First-principles data

bare Co(0001), surface Co atom (bonded to 9 Co, and to C and Mo of the adsorbate; 0.1 Å above the adsorbate-free surface's top heavy atom; one of 3 alike) beside the adsorbed product of the step Mo(CO)6 → Mo(CO)5* + CO*, coverage 1.19 per nm²
functional: PBEsol ΔSCF on r2SCAN+rVV10 geometries
remark: its lab check passed, but had no case like this; the product may have lower forms; about the mean of a spin-split line
core-level Co 2p3/2 binding-energy shift (relative to the substrate's own line): -0.12 eV